r²SCAN+rVV10 run on (101) surface of α-cristobalite SiO2 with a single-silanol density of 4.9 nm⁻², etch step (*O)3GeF + H2O(g) → (*O)2GeF(OH) + *OH (H2O breaking the Ge-O back bond; Ge in place of the reacting Si atom), 1.63 nm² cell finished: Ge-O distance at the transition state (a bond that the reaction forms) = 1.87 Å, O-H distance at the transition state (a bond that the reaction forms) = 1.27 Å, scissile O–H bond length in the transition structure = 1.17 Å, scissile Ge–O bond length in the transition structure = 2.11 Å, ν_imag(TS) (lower bound) = 839 cm-1
r²SCAN+rVV10 run on β-Si3N4(0001) with 6.0 NH2 and 6.0 NH per nm², etch step (*N)2GeF2 + H2O(g) → (*N)GeF2(OH) + *NH (H2O breaking the Ge-N back bond; once the site has reacted with 1 HF; Ge in place of the reacting Si atom; the site also has a dative bond to *NH2), 1.50 nm² cell finished: Ge-O distance at the transition state (a bond that the reaction forms) = 1.94 Å, N-H distance at the transition state (a bond that the reaction forms) = 1.38 Å, scissile O–H bond length in the transition structure = 1.19 Å, scissile Ge–N bond length in the transition structure = 2.32 Å, ν_imag(TS) (lower bound) = 1097 cm-1